DFT results

PtAs2 (110) covered by SnS (100) / r2SCAN+rVV10 with HSE06 band edges / VBM of SnS relative to PtAs2 0.0152 eV